cinnabar-phase cadmium telluride, Cd-site Rh, substitution level 1/12 by r2SCAN => lattice constant a 4.429 Å, lattice constant c 10.46 Å, mean distance from the doped site to its 4 nearest neighbours 2.763 Å, change in volume per atom -5.494 %
sillimanite (Al2SiO5) (No. 62), Si-site Zn, substitution level 1/4 by r2SCAN => lattice constant a 7.773 Å, lattice constant b 5.819 Å, lattice constant c 7.546 Å, mean distance from the doped site to its 4 nearest neighbours 1.857 Å, change in volume per atom 2.731 %